We ran VASP (PBEsol, Makov-Payne) on threefold vacancy beside Sc in HfO2, 4 nm on 3 nm of SiO2 and found that its Eb is 0.920 eV, its program/erase window is 4.01 V, its log10 of the retention time in seconds is 4.10 and its log10 of the erase time in seconds is -2.64.